According to DFT (r2SCAN), InGa₃Al₄N₈ in P3m1, #156 (at 6 GPa) has a calculated smallest direct gap of 1.815 eV.
According to DFT-PBEsol, MgZrCd in P4/nmm, #129 has a volume of 21.1 Å³/atom.
At the LAK level, BiSeI in P2₁/m, #11 (+0.5% biaxial strain in the (100) plane) shows a mean electron mass of 0.27 m_e.
At the SevenNet-l3i5 (machine-learned potential) level, MgZrNi in P6̄2m, #189 (remark: doubtful: it relaxed to a cell whose proportions differ from the given one's by over 8%) shows a bulk modulus of 110 GPa.
According to DFT-PBEsol, BaPtSi in P2₁3, #198 has a volume of 24.3 Å³/atom.
At the DFT-PBEsol level, Na₂HfF₆ in Immm, #71 shows a volume of 12.5 Å³/atom.
According to PBEsol+U, BaMn₂F₆ in P3̄1m, #162 (spins up-up-down) has a net moment of 0.37 μB/atom.
At the rMS-RPBEl level, In₂Ga₄TeS₃Se₂ in Cm, #8 (+4.5% shear strain between [010] and [001]) shows a calculated band gap of 1.48 eV.